DFT results

r²SCAN predicts that YCrC2 in P6_3/mmc has a density of 5.71 g/cm3, an energy above the convex hull of competing phases of 46 meV per atom, a cohesive energy per atom of 5.98 eV atom⁻¹ and a DOS(EF) of 0.38 per eV per atom.
r²SCAN predicts that MoFe3Al6Si2 in R-3m has a formation enthalpy of -0.19 eV atom⁻¹.
r2SCAN+rVV10 gives BiMoO4 in C2/c (NSP calculation) a formation enthalpy of -1.79 eV atom⁻¹.
r2SCAN+rVV10 predicts that ZrNbFe2Co2AlSn in P-4m2 has a formation enthalpy of -0.28 eV atom⁻¹.
r²SCAN predicts that Cs2Au2Sn in I-42d has a formation enthalpy of -0.43 eV atom⁻¹.
r²SCAN predicts that orthorhombic LaYO3 in Pnma has a magnetic moment per atom of 0.00 μB/atom.
r2SCAN+rVV10 predicts that Bi2SnS5 in Pmn2_1 has a mean atomic volume of 25.7 Å³/atom.
r2SCAN+rVV10 gives ZnBe2S3 in P6_1 a computed Eg of 4.14 eV.
r2SCAN+U predicts that Cu3CdO4 in Pm-3n has an energy lowering from the trial's own spin structure to the most stable one found, whether collinear or non-collinear of 0.0 meV per magnetic atom, a frozen-geometry noncollinear (NCL) energy gain of 0.0 meV per magnetic atom, an energy lowering from the most stable collinear to a non-collinear spin structure of 0.0 meV per magnetic atom, an energy gain of noncoplanar order over the lowest coplanar or collinear state of 0.0 meV per magnetic atom, an EFM − E_min (minimum over collinear and non-collinear orders) of 70 meV per magnetic atom and a magnetization allowing for noncollinear spins of 0.00 T.
r²SCAN gives Mg2CrAu in P2_1/m a mean atomic volume of 17.9 Å³/atom.
r²SCAN predicts that Cu4Si3 in P-3m1 has a formation enthalpy of 0.06 eV atom⁻¹.
r2SCANh predicts that NdSc(BH4)6 in Fm-3 has a formation enthalpy of -0.31 eV atom⁻¹.
r2SCAN+U gives FeInO3 in R3m a density of 6.14 g/cm3 and an energy above the convex hull of competing phases of 24 meV per atom.
r2SCAN+rVV10 gives CuTiO2(SeO3) in P-1 (remark: the magnetic order is undecided) a magnetic moment per atom of 0.00 μB/atom.
r2SCANh predicts that Ba3SrTi2Re2O12 in Pn-3m has a density of 7.58 g/cm3 and an energy above the convex hull of competing phases of 4 meV per atom.
r2SCAN+rVV10 predicts that the (10-14) surface of BaCdInBi2 in R-3m has a vacuum work function of 3.50 eV.
r²SCAN predicts that SrY2Se4 in C2/m has a magnetic moment per atom of 0.00 μB/atom.
r²SCAN predicts that C14 Laves phase TaFe2 (20-23) has a specific surface energy of 3.06 J/m^2.
r²SCAN predicts that Cr2In2C in P-3m1 has a mean atomic volume of 15.4 Å³/atom.
r²SCAN gives Ba5YbIn4F24 in P4/m a mean atomic volume of 14.6 Å³/atom.
r²SCAN predicts that Li2Cu2O3 in P2/m has a mean atomic volume of 9.7 Å³/atom.
r2SCAN+U gives CoGaO3 in R-3 (NSP calculation) a formation enthalpy of -1.65 eV atom⁻¹.
r2SCAN+rVV10 gives BiSi2O4 in P-1 a density of 4.41 g/cm3, an energy above the convex hull of competing phases of 53 meV per atom and a cohesive energy per atom of 5.93 eV atom⁻¹.
r²SCAN gives Ba2SrAl2N4 in Pna21 a formation enthalpy of -1.15 eV atom⁻¹.
r²SCAN gives La2Er2Mg2InAl in P-4m2 a shear modulus G of 30 GPa and an E of 76 GPa.
r2SCAN+rVV10 predicts that indium(II) telluride (InTe) in P6_3/mmc has a density of 5.60 g/cm3 and a cohesive energy per atom of 3.01 eV atom⁻¹. Experimentally, InTe (tetragonal, I4/mcm) has a density of 6.29 g/cm³.
r²SCAN predicts that V3Mn5NiGa3 in I-4m2 has a formation enthalpy of -0.28 eV atom⁻¹.
r²SCAN predicts that MnAl3N4 in P-4m2 has a shear modulus G of 102 GPa and an E of 261 GPa.
r2SCAN+rVV10 gives Rb3SbTe4 in R3c a magnetic moment per atom of 0.00 μB/atom.
r²SCAN predicts that YAl2O3N in Cmcm has a formation enthalpy of -2.91 eV atom⁻¹.
r²SCAN gives GaTiN2 in Amm2 (NSP calculation) a density of 5.67 g/cm3, a cohesive energy per atom of 5.41 eV atom⁻¹ and a DOS(EF) of 0.223 per eV per atom.
r2SCAN+DMFT at 600 K with a fixed double counting, paramagnetic gives CaPd4Si2 in P42/mnm a DMFT gap in the paramagnetic phase of 0.0 eV, a mass enhancement m*/m from DFT+DMFT of 1.00, a γ per formula unit (DMFT) of 7.3 mJ/(mol K²), a largest equal-time local moment ⟨m_z²⟩^(1/2) from dynamical mean-field theory (DMFT) of 0.67 μB and a maximum single-axis long-lived local moment of the paramagnetic phase from DMFT of 0.00 μB.